Simulation summary

crystal & system & functional & remark & C_Q (e²qQ/h) of ¹⁷O [MHz] \\
\hline
low-density amorphous structure of InGaZnO$_{4}$ at 4.75 grams per cubic centimetre & O atom (bonded to 1 In, 1 Ga and 2 Zn at 1.90 to 2.17 Å), melt-quench model no. 1, without defects & LAK on r2SCAN geometries & such values missed their lab check; a learned potential made the glass & 1.99 \\